Relaxed structures from a DFT study of the N-terminated rock-salt TaN(111) / C11b MoSi2(110) junction

They can include metastable forms and reference structures, such as a clean host or a free molecule. Learned potentials proposed many of the starting structures, and made any amorphous part.

The stack (15 Mo, 28 N, 30 Si and 28 Ta atoms), relaxed in r2SCAN under constraints:
101
Lattice="8.031 0 0 -4.0247 6.9497 0 0 0 34" pbc="T T F"
Ta 1.72 0.341 6.5
Ta 6.881 1.333 6.5
Ta 4.012 2.326 6.5
Ta 1.142 3.319 6.5
Ta -1.727 4.312 6.5
Ta 3.434 5.305 6.5
Ta 0.565 6.298 6.5
N 3.44 0.67 7.818
N 0.571 1.663 7.818
N 5.732 2.656 7.818
N 2.863 3.649 7.818
N -0.007 4.642 7.818
N -2.876 5.634 7.818
N 2.285 6.627 7.818
Ta 0 0.007 9.135
Ta 5.161 1 9.135
Ta 2.291 1.993 9.135
Ta -0.578 2.986 9.135
Ta 4.583 3.979 9.135
Ta 1.714 4.971 9.135
Ta -1.156 5.964 9.135
N 6.934 1.336 10.329
N 1.577 0.438 10.429
N 4.07 2.274 10.444
N -1.727 4.148 10.407
N 3.396 5.429 10.425
N 0.675 6.342 10.36
N 1.055 3.213 10.454
Ta 2.861 3.681 11.511
Ta 3.377 0.554 11.594
Ta -0.02 4.731 11.588
Ta -2.803 5.571 11.566
Ta 5.807 2.485 11.792
Ta 2.273 6.796 11.793
Ta 0.411 1.621 11.941
N 2.325 2.01 12.862
N 4.568 3.967 12.94
N 1.68 4.97 12.941
N 4.999 0.931 13.028
N -0.615 3.142 12.996
N -1.218 5.933 13.028
N 4.033 6.79 12.987
Ta 3.887 2.248 14.329
Ta 1.079 3.128 14.345
Ta 1.575 0.488 14.358
Ta 3.387 5.341 14.438
Ta 0.482 6.253 14.436
Ta -1.793 4.221 14.476
N 2.83 3.655 15.24
N 3.402 0.596 15.36
N 5.616 2.623 15.378
N -0.102 4.601 15.351
N -2.961 5.574 15.382
N 2.165 6.508 15.43
N 0.604 1.744 15.76
Ta 6.802 1.279 16.201
Mo 0.816 2.264 18.216
Si 3.387 2.321 18.234
Si -0.591 4.645 18.209
Si 2.14 4.619 18.248
Mo 4.756 0.021 18.28
Si 5.969 2.449 18.261
Mo 4.775 4.693 18.322
Si -1.872 6.943 18.286
Si 3.46 6.879 18.308
Si 0.114 1.204 20.421
Si 5.433 1.153 20.434
Si 1.417 3.464 20.425
Si 4.104 3.514 20.449
Si 0.102 5.823 20.437
Mo 2.774 1.182 20.5
Mo -1.24 3.477 20.467
Si -2.594 5.79 20.464
Mo 2.757 5.818 20.49
Si 2.113 0.034 22.71
Mo 4.779 0.015 22.716
Si 7.45 0.003 22.702
Mo 0.76 2.335 22.716
Si 3.431 2.318 22.711
Si 6.127 2.348 22.699
Si -0.587 4.635 22.706
Mo 4.775 4.648 22.713
Si 2.1 4.66 22.712
Si 0.105 1.196 24.951
Mo 2.77 1.175 24.951
Si 5.436 1.155 24.951
Mo -1.248 3.492 24.951
Si 1.417 3.471 24.951
Si 4.118 3.512 24.951
Si -2.601 5.788 24.951
Si 0.099 5.829 24.951
Mo 2.764 5.808 24.951
Si 2.115 0.037 27.197
Mo 4.78 0.016 27.197
Mo 0.761 2.333 27.197
Si 3.426 2.313 27.197
Si 6.127 2.354 27.197
Si -0.592 4.629 27.197
Mo 4.774 4.65 27.197
Si 2.108 4.67 27.197
Si 3.42 6.946 27.197

The stack (15 Mo, 28 N, 30 Si and 28 Ta atoms), relaxed in r2SCAN under constraints:
101
Lattice="8.031 0 0 -4.0247 6.9497 0 0 0 34" pbc="T T F"
Ta 1.72 0.341 6.5
Ta 6.881 1.333 6.5
Ta 4.012 2.326 6.5
Ta 1.142 3.319 6.5
Ta -1.727 4.312 6.5
Ta 3.434 5.305 6.5
Ta 0.565 6.298 6.5
N 3.44 0.67 7.818
N 0.571 1.663 7.818
N 5.732 2.656 7.818
N 2.863 3.649 7.818
N -0.007 4.642 7.818
N -2.876 5.634 7.818
N 2.285 6.627 7.818
Ta 0 0.007 9.135
Ta 5.161 1 9.135
Ta 2.291 1.993 9.135
Ta -0.578 2.986 9.135
Ta 4.583 3.979 9.135
Ta 1.714 4.971 9.135
Ta -1.156 5.964 9.135
N 6.877 1.288 10.312
N -1.775 4.25 10.334
N 1.581 0.3 10.436
N 4.138 2.322 10.446
N 1.093 3.377 10.435
N 3.462 5.379 10.424
N 0.693 6.325 10.42
Ta 3.372 0.653 11.553
Ta 2.88 3.672 11.606
Ta 0.46 1.733 11.732
Ta -0.124 4.757 11.654
Ta 5.902 2.581 11.753
Ta -2.832 5.469 11.806
Ta 2.433 6.723 11.857
N 0.143 0.004 12.916
N 5.093 0.971 12.935
N 1.652 5.01 12.896
N 2.28 2.027 12.95
N -0.506 3.065 13.045
N 4.567 3.871 12.979
N -1.103 6.078 13.044
Ta -1.729 4.314 14.214
Ta 1.649 0.261 14.405
Ta 4.119 2.4 14.388
Ta 1.147 3.321 14.38
Ta 0.75 6.354 14.481
N 3.479 0.676 15.229
N 0.07 4.684 15.275
N 0.648 1.694 15.384
N 5.757 2.677 15.428
N 2.869 3.61 15.383
N -2.761 5.658 15.537
N 2.376 6.598 15.521
Ta 6.934 1.385 16.307
Ta 3.552 5.186 16.35
Si 2.772 6.569 18.48
Si 2.945 1.837 18.581
Si 0.272 1.854 18.551
Si 4.282 4.063 18.591
Si -1.088 4.174 18.592
Mo 1.549 4.178 18.618
Mo -2.451 6.43 18.565
Si 0.156 6.461 18.56
Mo 5.563 1.854 18.693
Si 2.211 0.665 20.749
Si 4.907 5.351 20.744
Si 4.888 0.696 20.795
Mo 7.586 0.682 20.758
Si 0.9 3.037 20.77
Mo 3.542 3.032 20.824
Si 6.239 3.003 20.795
Mo -0.458 5.331 20.833
Si 2.209 5.311 20.753
Si 0.207 1.837 23.022
Mo 5.576 1.848 23.04
Si 2.896 1.863 23.03
Si -1.117 4.185 23.036
Mo 1.551 4.171 23.044
Si 4.219 4.16 23.026
Mo -2.474 6.491 23.039
Si 0.204 6.47 23.038
Si 2.895 6.5 23.024
Si 2.213 0.675 25.275
Si 4.914 0.716 25.275
Mo 7.579 0.696 25.275
Si 0.895 3.033 25.275
Mo 3.561 3.012 25.275
Si 6.226 2.992 25.275
Mo -0.458 5.329 25.275
Si 2.207 5.308 25.275
Si 4.908 5.349 25.275
Si 0.204 1.833 27.521
Si 2.905 1.874 27.521
Mo 5.57 1.854 27.521
Si 4.217 4.15 27.521
Si -1.114 4.191 27.521
Mo 1.551 4.17 27.521
Mo -2.468 6.486 27.521
Si 0.198 6.466 27.521
Si 2.898 6.507 27.521

The stack (15 Mo, 28 N, 30 Si and 28 Ta atoms), relaxed in r2SCAN under constraints:
101
Lattice="8.031 0 0 -4.0247 6.9497 0 0 0 34" pbc="T T F"
Ta 1.72 0.341 6.5
Ta 6.881 1.333 6.5
Ta 4.012 2.326 6.5
Ta 1.142 3.319 6.5
Ta -1.727 4.312 6.5
Ta 3.434 5.305 6.5
Ta 0.565 6.298 6.5
N 3.44 0.67 7.818
N 0.571 1.663 7.818
N 5.732 2.656 7.818
N 2.863 3.649 7.818
N -0.007 4.642 7.818
N -2.876 5.634 7.818
N 2.285 6.627 7.818
Ta 0 0.007 9.135
Ta 5.161 1 9.135
Ta 2.291 1.993 9.135
Ta -0.578 2.986 9.135
Ta 4.583 3.979 9.135
Ta 1.714 4.971 9.135
Ta -1.156 5.964 9.135
N 0.579 6.276 10.324
N 7.04 1.34 10.396
N 3.934 2.417 10.398
N 1.091 3.126 10.421
N 3.537 5.371 10.448
N 1.639 0.316 10.456
N -1.843 4.404 10.472
Ta 3.48 0.677 11.531
Ta 5.736 2.561 11.595
Ta 0.013 4.607 11.588
Ta 2.705 3.811 11.655
Ta 2.212 6.73 11.656
Ta 0.629 1.686 12.082
Ta -2.844 5.549 12.097
N -0.609 2.997 12.697
N 2.401 2.037 12.823
N 3.983 6.92 12.771
N 5.083 1.001 12.927
N 4.526 3.88 12.856
N 1.644 5.072 12.887
N -1.083 5.975 12.854
Ta 3.984 2.378 14.313
Ta 0.504 6.047 14.319
N 3.488 0.646 15.186
N 5.628 2.712 15.428
N 2.754 3.503 15.376
N 2.153 6.538 15.445
N -0.05 4.652 15.528
N 0.562 1.627 15.589
N -2.838 5.578 15.689
Ta 1.897 0.346 16.248
Ta 6.777 1.316 16.181
Ta 3.329 5.199 16.175
Ta 1.088 3.357 16.559
Ta -1.679 4.193 16.573
Si 3.913 6.831 18.491
Si -0.013 4.569 18.711
Si 1.23 6.809 18.739
Si 1.426 2.06 18.761
Si 4.022 2.165 18.75
Mo 6.616 2.184 18.777
Mo 2.639 4.49 18.8
Mo -1.382 6.765 18.847
Si 5.217 4.515 18.877
Si -0.711 3.303 20.949
Mo 0.622 1.003 20.966
Si 3.324 0.982 20.988
Si 5.997 1.002 20.97
Si 1.973 3.32 20.976
Mo 4.643 3.317 21.014
Mo 0.636 5.61 21.012
Si 3.285 5.642 20.964
Si -2.048 5.652 20.998
Si 1.283 2.133 23.209
Si 3.98 2.167 23.245
Mo 6.651 2.152 23.241
Si -0.032 4.482 23.221
Mo 2.637 4.468 23.243
Si 5.3 4.452 23.227
Mo -1.389 6.789 23.242
Si 1.286 6.771 23.228
Si 3.978 6.805 23.226
Mo 0.63 0.994 25.474
Si 3.295 0.973 25.474
Si 5.995 1.014 25.474
Si -0.724 3.29 25.474
Si 1.977 3.331 25.474
Mo 4.642 3.31 25.474
Si -2.042 5.647 25.474
Mo 0.624 5.627 25.474
Si 3.289 5.606 25.474
Si 1.286 2.131 27.719
Si 3.986 2.172 27.719
Mo 6.651 2.152 27.719
Si 5.298 4.448 27.719
Si -0.032 4.489 27.719
Mo 2.633 4.469 27.719
Mo -1.385 6.784 27.719
Si 1.28 6.764 27.719
Si 3.981 6.805 27.719

The stack (15 Mo, 28 N, 30 Si and 28 Ta atoms), relaxed in r2SCAN under constraints:
101
Lattice="8.031 0 0 -4.0247 6.9497 0 0 0 34" pbc="T T F"
Ta 1.72 0.341 6.5
Ta 6.881 1.333 6.5
Ta 4.012 2.326 6.5
Ta 1.142 3.319 6.5
Ta -1.727 4.312 6.5
Ta 3.434 5.305 6.5
Ta 0.565 6.298 6.5
N 3.44 0.67 7.818
N 0.571 1.663 7.818
N 5.732 2.656 7.818
N 2.863 3.649 7.818
N -0.007 4.642 7.818
N -2.876 5.634 7.818
N 2.285 6.627 7.818
Ta 0 0.007 9.135
Ta 5.161 1 9.135
Ta 2.291 1.993 9.135
Ta -0.578 2.986 9.135
Ta 4.583 3.979 9.135
Ta 1.714 4.971 9.135
Ta -1.156 5.964 9.135
N 1.593 0.317 10.446
N 6.922 1.441 10.437
N 4.196 2.38 10.407
N 0.992 3.291 10.443
N -1.746 4.333 10.406
N 3.583 5.313 10.424
N 0.466 6.129 10.418
Ta 2.818 3.617 11.548
Ta 2.221 6.608 11.54
Ta 3.449 0.715 11.553
Ta 0.562 1.678 12.02
Ta 5.659 2.617 12.004
Ta 0.005 4.692 12.019
Ta -2.939 5.656 12.033
N 5.143 0.951 12.714
N 2.298 1.984 12.699
N 1.741 4.963 12.694
N 7.946 0.025 12.78
N -0.61 3.007 12.846
N 4.531 3.976 12.782
N -1.187 6.015 12.766
N 3.341 0.681 15.563
N 5.693 2.747 15.58
N -2.93 5.681 15.633
N 0.584 1.74 15.748
N 2.683 3.779 15.743
N -0.082 4.588 15.683
N 2.35 6.65 15.695
Ta 3.939 2.411 16.282
Ta 0.525 6.307 16.269
Ta 1.664 0.33 16.544
Ta 6.831 1.408 16.488
Ta -1.811 4.349 16.685
Ta 3.483 5.316 16.704
Ta 1.044 3.378 16.802
Si 5.098 0.94 18.676
Si -1.417 3.112 18.909
Si -2.872 5.584 18.933
Mo -0.185 0.882 19.021
Si 2.502 0.966 18.965
Mo 3.794 3.257 18.969
Mo -0.227 5.577 18.968
Si 2.332 5.574 19.014
Si 1.17 3.193 19.273
Si 3.18 2.097 21.199
Mo 5.825 2.098 21.184
Si -0.874 4.404 21.181
Mo 1.815 4.425 21.243
Si 4.483 4.39 21.168
Mo -2.207 6.702 21.197
Si 0.443 6.724 21.163
Si 3.129 6.729 21.194
Si 0.447 2.024 21.274
Si 2.472 0.9 23.445
Si 5.164 0.946 23.441
Si -1.562 3.22 23.429
Si -2.868 5.569 23.44
Mo -0.202 5.556 23.446
Mo -0.202 0.917 23.46
Mo 3.81 3.241 23.454
Si 1.145 3.261 23.472
Si 2.467 5.549 23.472
Si 0.457 2.06 25.693
Si 3.157 2.101 25.693
Mo 5.823 2.081 25.693
Si -0.861 4.418 25.693
Mo 1.804 4.397 25.693
Si 4.469 4.377 25.693
Mo -2.215 6.714 25.693
Si 0.45 6.694 25.693
Si 3.151 6.735 25.693
Mo -0.199 0.922 27.939
Si 2.466 0.902 27.939
Si 5.167 0.943 27.939
Si -1.552 3.218 27.939
Mo 3.813 3.239 27.939
Si 1.148 3.259 27.939
Si 2.46 5.535 27.939
Si -2.87 5.576 27.939
Mo -0.205 5.555 27.939

The stack (15 Mo, 28 N, 30 Si and 28 Ta atoms), relaxed in r2SCAN under constraints:
101
Lattice="8.031 0 0 -4.0247 6.9497 0 0 0 34" pbc="T T F"
Ta 1.72 0.341 6.5
Ta 6.881 1.333 6.5
Ta 4.012 2.326 6.5
Ta 1.142 3.319 6.5
Ta -1.727 4.312 6.5
Ta 3.434 5.305 6.5
Ta 0.565 6.298 6.5
N 3.44 0.67 7.818
N 0.571 1.663 7.818
N 5.732 2.656 7.818
N 2.863 3.649 7.818
N -0.007 4.642 7.818
N -2.876 5.634 7.818
N 2.285 6.627 7.818
Ta 0 0.007 9.135
Ta 5.161 1 9.135
Ta 2.291 1.993 9.135
Ta -0.578 2.986 9.135
Ta 4.583 3.979 9.135
Ta 1.714 4.971 9.135
Ta -1.156 5.964 9.135
N 3.412 5.239 10.346
N 1.812 0.376 10.412
N 6.813 1.146 10.403
N 1.172 3.414 10.398
N 0.555 6.331 10.404
N 3.909 2.294 10.474
N -1.645 4.412 10.451
Ta 0.51 1.717 11.52
Ta 5.755 2.673 11.505
Ta -2.996 5.719 11.658
Ta 2.284 6.417 11.806
Ta 3.441 0.588 11.918
Ta 2.801 3.747 11.9
Ta 0.094 4.704 11.852
N 4.638 3.965 12.806
N -0.052 0.124 12.936
N 5.225 0.998 12.906
N 2.235 2.014 12.945
N -0.612 2.989 12.98
N -1.31 5.827 13.027
N 1.863 4.999 13.3
Ta 1.705 0.376 14.249
Ta 0.469 6.3 14.239
Ta 1.139 3.322 14.307
Ta -2.042 4.349 14.347
Ta 6.787 1.288 14.366
N 0.475 1.639 15.26
N 5.634 2.667 15.298
N 3.326 0.603 15.387
N -0.168 4.54 15.381
N -2.981 5.657 15.438
N 2.099 6.792 15.539
N 2.499 3.611 15.961
Ta 3.935 2.236 16.181
Ta 3.278 5.458 16.227
Si -0.285 4.271 17.158
Mo 2.029 3.563 18.251
Mo 5.993 1.067 18.404
Si 0.632 1.156 18.351
Si 3.301 1.156 18.435
Si 4.839 3.429 18.413
Mo -1.985 5.798 18.416
Si 0.646 5.883 18.54
Si 3.401 5.821 18.617
Si -1.318 2.318 20.493
Si 1.322 2.378 20.515
Si 5.399 0.058 20.636
Mo 3.997 2.348 20.594
Si -2.602 4.649 20.566
Si 2.662 4.604 20.617
Si -1.347 6.942 20.61
Mo 0.049 0.02 20.661
Mo 0.043 4.672 20.666
Si 3.376 1.188 22.849
Mo 6.044 1.185 22.848
Si 4.697 3.476 22.839
Si 0.673 5.78 22.833
Si 0.691 1.171 22.851
Si -0.648 3.494 22.851
Mo 2.034 3.474 22.861
Mo -1.993 5.798 22.864
Si 3.377 5.818 22.854
Mo 0.025 0.01 25.092
Si 5.391 0.03 25.092
Si -1.328 2.306 25.092
Si 1.372 2.347 25.092
Mo 4.037 2.326 25.092
Mo 0.019 4.643 25.092
Si 2.684 4.622 25.092
Si -2.646 4.663 25.092
Si -1.335 6.939 25.092
Si 0.681 1.147 27.337
Si 3.381 1.188 27.337
Mo 6.047 1.168 27.337
Si -0.637 3.505 27.337
Mo 2.028 3.484 27.337
Si 4.693 3.464 27.337
Mo -1.99 5.801 27.337
Si 0.675 5.78 27.337
Si 3.375 5.821 27.337

The stack (15 Mo, 28 N, 30 Si and 28 Ta atoms), relaxed in r2SCAN under constraints:
101
Lattice="8.031 0 0 -4.0247 6.9497 0 0 0 34" pbc="T T F"
Ta 1.72 0.341 6.5
Ta 6.881 1.333 6.5
Ta 4.012 2.326 6.5
Ta 1.142 3.319 6.5
Ta -1.727 4.312 6.5
Ta 3.434 5.305 6.5
Ta 0.565 6.298 6.5
N 3.44 0.67 7.818
N 0.571 1.663 7.818
N 5.732 2.656 7.818
N 2.863 3.649 7.818
N -0.007 4.642 7.818
N -2.876 5.634 7.818
N 2.285 6.627 7.818
Ta 0 0.007 9.135
Ta 5.161 1 9.135
Ta 2.291 1.993 9.135
Ta -0.578 2.986 9.135
Ta 4.583 3.979 9.135
Ta 1.714 4.971 9.135
Ta -1.156 5.964 9.135
N 4.042 2.328 10.299
N -1.76 4.295 10.334
N 1.712 0.222 10.43
N 6.812 1.442 10.447
N 1.237 3.346 10.409
N 3.451 5.218 10.393
N 0.51 6.338 10.464
Ta 2.341 6.615 11.542
Ta 0.594 1.663 11.601
Ta -0.048 4.582 11.596
Ta 3.372 0.811 11.68
Ta 5.599 2.774 11.742
Ta -2.89 5.482 11.743
Ta 2.987 3.56 11.754
N 1.721 4.962 12.917
N -1.169 5.977 12.945
N 8.025 0.008 12.973
N 5.139 1.015 12.971
N -0.616 2.962 12.962
N 2.254 2.003 13.112
N 4.519 3.962 13.25
Ta 0.547 6.276 14.306
Ta 1.697 0.345 14.408
Ta 6.83 1.321 14.358
Ta 1.078 3.344 14.361
Ta -1.744 4.348 14.424
Ta 3.391 5.32 14.458
Ta 3.957 2.326 14.56
N -0.028 0.065 15.578
N 5.178 0.886 15.588
N -0.592 2.953 15.573
N 1.653 4.954 15.565
N -1.119 6.016 15.575
N 2.091 1.982 15.713
N 4.622 4.097 15.807
Si 5.263 0.296 17.294
Si 7.928 0.025 17.35
Si 1.451 2.443 17.369
Mo -1.294 2.564 17.437
Si 5.185 4.737 17.431
Mo 2.629 0.003 17.533
Mo 2.46 4.82 17.554
Si 3.94 2.384 17.681
Si -0.097 4.785 17.734
Mo 0.595 1.294 19.676
Si 5.97 1.307 19.69
Si 1.94 3.641 19.728
Mo 4.611 3.628 19.727
Si -2.1 5.949 19.72
Si 3.218 5.94 19.702
Si 3.262 1.241 19.766
Si -0.757 3.556 19.757
Mo 0.589 5.961 19.793
Si -0.055 0.165 21.947
Mo 2.593 0.148 21.986
Si 5.28 0.132 21.988
Si 1.249 2.434 21.958
Mo -1.414 2.459 21.975
Si 3.948 2.482 21.975
Si -0.062 4.805 21.967
Mo 2.612 4.772 21.979
Si 5.266 4.763 21.98
Mo 0.598 1.303 24.218
Si 3.263 1.282 24.218
Si 5.964 1.323 24.218
Si -0.756 3.599 24.218
Si 1.945 3.64 24.218
Mo 4.61 3.619 24.218
Mo 0.592 5.936 24.218
Si 3.257 5.916 24.218
Si -2.073 5.957 24.218
Mo 2.607 0.145 26.464
Si 5.272 0.124 26.464
Si -0.058 0.165 26.464
Si 1.254 2.441 26.464
Mo -1.411 2.461 26.464
Si 3.954 2.482 26.464
Si -0.064 4.798 26.464
Mo 2.601 4.778 26.464
Si 5.266 4.757 26.464

The stack (15 Mo, 28 N, 30 Si and 28 Ta atoms), relaxed in r2SCAN under constraints:
101
Lattice="8.031 0 0 -4.0247 6.9497 0 0 0 34" pbc="T T F"
Ta 1.72 0.341 6.5
Ta 6.881 1.333 6.5
Ta 4.012 2.326 6.5
Ta 1.142 3.319 6.5
Ta -1.727 4.312 6.5
Ta 3.434 5.305 6.5
Ta 0.565 6.298 6.5
N 3.44 0.67 7.818
N 0.571 1.663 7.818
N 5.732 2.656 7.818
N 2.863 3.649 7.818
N -0.007 4.642 7.818
N -2.876 5.634 7.818
N 2.285 6.627 7.818
Ta 0 0.007 9.135
Ta 5.161 1 9.135
Ta 2.291 1.993 9.135
Ta -0.578 2.986 9.135
Ta 4.583 3.979 9.135
Ta 1.714 4.971 9.135
Ta -1.156 5.964 9.135
N 1.612 0.349 10.436
N 6.924 1.236 10.435
N 4.017 2.323 10.362
N 1.078 3.116 10.433
N -1.856 4.45 10.417
N 3.493 5.386 10.427
N 0.767 6.335 10.427
Ta 3.439 0.601 11.554
Ta 5.788 2.691 11.567
Ta 2.806 3.678 11.555
Ta -0.007 4.642 11.558
Ta -2.884 5.53 12.034
Ta 0.661 1.698 12.077
Ta 2.201 6.687 12.058
N -0.584 2.992 12.693
N 1.711 4.961 12.685
N -1.153 5.962 12.686
N 4.006 6.945 12.836
N 5.09 1.099 12.866
N 2.418 2 12.85
N 4.528 3.876 12.871
Ta 4.014 2.337 14.308
N 2.769 3.521 15.323
N 3.506 0.698 15.369
N 5.635 2.771 15.434
N 0.555 1.735 15.495
N 2.26 6.609 15.498
N -0.069 4.676 15.605
N -2.802 5.643 15.684
Ta 3.389 5.185 16.119
Ta 6.823 1.418 16.21
Ta 1.786 0.434 16.288
Ta 0.514 6.343 16.437
Ta 1.135 3.406 16.528
Ta -1.691 4.227 16.614
Si 0.057 0.066 18.544
Si 5.448 0.147 18.749
Si 1.578 2.231 18.75
Mo -1.27 2.414 18.823
Si 4.155 2.413 18.81
Si 0.102 4.705 18.778
Mo 2.747 4.684 18.773
Mo -1.249 6.929 18.839
Si -2.713 4.735 18.923
Mo 0.763 1.206 20.983
Si 3.456 1.181 21.006
Si 6.144 1.22 21.007
Si -0.573 3.514 21.004
Si 2.109 3.524 20.986
Mo 4.776 3.524 21.045
Mo 0.775 5.829 21.008
Si 3.412 5.847 20.979
Si -1.915 5.854 21.032
Si 0.111 0.065 23.247
Si 1.423 2.343 23.236
Si 0.11 4.694 23.247
Mo 2.777 0.048 23.26
Si 5.447 0.029 23.251
Mo -1.239 2.363 23.263
Si 4.115 2.375 23.272
Si -2.594 4.663 23.261
Mo 2.772 4.678 23.258
Mo 0.769 1.204 25.498
Si 3.434 1.183 25.498
Si 6.134 1.224 25.498
Si -0.585 3.5 25.498
Si 2.116 3.541 25.498
Mo 4.781 3.52 25.498
Mo 0.763 5.837 25.498
Si 3.428 5.816 25.498
Si -1.903 5.857 25.498
Mo 2.778 0.044 27.743
Si 5.443 0.024 27.743
Si 0.113 0.065 27.743
Si 1.425 2.341 27.743
Mo -1.241 2.362 27.743
Si 4.125 2.382 27.743
Si -2.594 4.658 27.743
Si 0.107 4.699 27.743
Mo 2.772 4.679 27.743

One of the parted halves (28 N and 28 Ta atoms), relaxed in r2SCAN with the first 21 atoms held:
56
Lattice="8.031 0 0 -4.0247 6.9497 0 0 0 34" pbc="T T F"
Ta 1.72 0.341 6.5
Ta 6.881 1.333 6.5
Ta 4.012 2.326 6.5
Ta 1.142 3.319 6.5
Ta -1.727 4.312 6.5
Ta 3.434 5.305 6.5
Ta 0.565 6.298 6.5
N 3.44 0.67 7.818
N 0.571 1.663 7.818
N 5.732 2.656 7.818
N 2.863 3.649 7.818
N -0.007 4.642 7.818
N -2.876 5.634 7.818
N 2.285 6.627 7.818
Ta 0 0.007 9.135
Ta 5.161 1 9.135
Ta 2.291 1.993 9.135
Ta -0.578 2.986 9.135
Ta 4.583 3.979 9.135
Ta 1.714 4.971 9.135
Ta -1.156 5.964 9.135
N 1.129 3.308 10.344
N 1.711 0.272 10.382
N 7.077 1.353 10.391
N 3.889 2.33 10.409
N -1.754 4.385 10.444
N 3.559 5.355 10.427
N 0.458 6.256 10.409
Ta 5.717 2.613 11.509
Ta 2.245 6.692 11.548
Ta 2.743 3.838 11.744
Ta 3.409 0.64 11.777
Ta 0.857 1.698 11.78
Ta -0.018 4.496 11.779
Ta -2.766 5.736 12.008
N -0.039 0.097 12.844
N -0.59 2.864 12.819
N 4.598 3.938 12.796
N 1.71 5.073 12.93
N 5.236 1.065 12.981
N 2.417 2.119 13.01
N -1.12 5.898 13.089
Ta 0.588 6.265 14.115
Ta 4.008 2.472 14.183
Ta -0.823 1.437 14.37
N 5.88 2.701 15.248
N 2.417 6.766 15.29
N 3.664 0.772 15.357
N 3.03 3.792 15.415
N 0.796 1.662 15.455
N 0.177 4.711 15.48
Ta -1.535 4.226 16.159
Ta 3.403 5.47 16.232
Ta 2.075 0.531 16.307
Ta 1.329 3.408 16.373
N -2.725 5.701 16.9

One of the parted halves (28 N and 28 Ta atoms), relaxed in r2SCAN with the first 21 atoms held:
56
Lattice="8.031 0 0 -4.0247 6.9497 0 0 0 34" pbc="T T F"
Ta 1.72 0.341 6.5
Ta 6.881 1.333 6.5
Ta 4.012 2.326 6.5
Ta 1.142 3.319 6.5
Ta -1.727 4.312 6.5
Ta 3.434 5.305 6.5
Ta 0.565 6.298 6.5
N 3.44 0.67 7.818
N 0.571 1.663 7.818
N 5.732 2.656 7.818
N 2.863 3.649 7.818
N -0.007 4.642 7.818
N -2.876 5.634 7.818
N 2.285 6.627 7.818
Ta 0 0.007 9.135
Ta 5.161 1 9.135
Ta 2.291 1.993 9.135
Ta -0.578 2.986 9.135
Ta 4.583 3.979 9.135
Ta 1.714 4.971 9.135
Ta -1.156 5.964 9.135
N -1.726 4.308 10.325
N 1.708 0.182 10.41
N 6.83 1.449 10.435
N 4.153 2.389 10.411
N 1.015 3.403 10.418
N 3.558 5.281 10.432
N 0.485 6.197 10.436
Ta 2.287 6.622 11.513
Ta 3.44 0.759 11.574
Ta 0.642 1.606 11.571
Ta 2.788 3.601 11.574
Ta 5.784 2.795 11.848
Ta -0.157 4.614 11.849
Ta -2.783 5.513 11.844
N 5.183 0.996 12.963
N 2.285 1.99 12.987
N -0.446 2.804 13.035
N 4.358 3.952 13.043
N 1.701 4.995 12.966
N -1.075 6.168 13.037
N 3.986 6.931 12.966
Ta -1.73 4.306 14.142
Ta 1.751 0.272 14.457
Ta 6.869 1.378 14.47
Ta 4.041 2.391 14.459
Ta 1.057 3.315 14.453
Ta 3.464 5.286 14.48
Ta 0.521 6.269 14.472
N 2.279 6.626 15.322
N 3.449 0.705 15.352
N 0.59 1.627 15.35
N 5.715 2.615 15.375
N 2.816 3.64 15.353
N 0.027 4.65 15.375
N -2.908 5.656 15.371

One of the parted halves (15 Mo and 30 Si atoms), relaxed in r2SCAN with the first 18 atoms held:
45
Lattice="8.031 0 0 -4.0247 6.9497 0 0 0 34" pbc="T T F"
Mo 0.63 0.994 25.474
Si 3.295 0.973 25.474
Si 5.995 1.014 25.474
Si -0.724 3.29 25.474
Si 1.977 3.331 25.474
Mo 4.642 3.31 25.474
Si -2.042 5.647 25.474
Mo 0.624 5.627 25.474
Si 3.289 5.606 25.474
Si 1.286 2.131 27.719
Si 3.986 2.172 27.719
Mo 6.651 2.152 27.719
Si 5.298 4.448 27.719
Si -0.032 4.489 27.719
Mo 2.633 4.469 27.719
Mo -1.385 6.784 27.719
Si 1.28 6.764 27.719
Si 3.981 6.805 27.719
Si 1.271 2.112 18.753
Si 3.994 2.192 18.754
Mo 6.647 2.151 18.843
Si 5.284 4.428 18.753
Si -0.024 4.509 18.753
Mo 2.629 4.468 18.842
Si 1.265 6.746 18.754
Mo -1.39 6.785 18.843
Si 3.989 6.825 18.754
Mo 0.627 0.994 21.012
Si 3.29 0.971 20.963
Si 5.994 1.017 20.963
Si -0.729 3.287 20.962
Si 1.975 3.334 20.963
Mo 4.639 3.311 21.011
Mo 0.621 5.627 21.011
Si 3.284 5.604 20.962
Si -2.043 5.65 20.963
Si 1.29 2.139 23.228
Si 3.981 2.164 23.228
Mo 6.651 2.152 23.241
Si -0.037 4.481 23.228
Mo 2.632 4.469 23.241
Si 5.302 4.456 23.228
Mo -1.386 6.785 23.241
Si 1.283 6.773 23.228
Si 3.975 6.798 23.228
